At the r2SCAN+rVV10 level, a (110) slab of cubic CdZn3Te4 (space group P-43m) shows a surface energy of 0.41 J/m².
According to r2SCAN meta-GGA, tetragonal ZrNb2N (space group P4/nmm) has a volume of 15.4 Å³ per atom.